Computed values

Calculations on thermal ALD growth of Rh on Rh(111) from alternating pulses of [Rh(Me-amd)(CO)<sub>2</sub>] and O<sub>2</sub> (doses: 10 Pa for 2 s then 100 Pa for 10 s, with 5 s purges, Me-amd: N,N'-dimethylacetamidinate) with a mean-field microkinetic model on RPBE//rev-vdW-DF2 (worse than guessing on published processes) (remark: this model missed its lab check; the model has no sink for the precursor's carbon, so any that stays limits growth; unlimited, CVD-like growth from an endless supply of gas, with solid C favoured; the outcome rests on a by-product's vapour pressure, which is very unsure) yield a net areal density of Rh atoms added per cycle at 400 °C of 34 atoms/nm².